DFT results

1. hexagonal La2O3 (P-3m1), F on O's site next to N on O's site, charge 0, at a 6-fold site of O and a 4-fold site of O, Cs symmetry: r2SCAN average N–La bond length over 4 bonds to the defect N 2.356 Å, average F–La bond length over 6 bonds to the defect F 2.800 Å, net spin magnetic moment 0 μ_B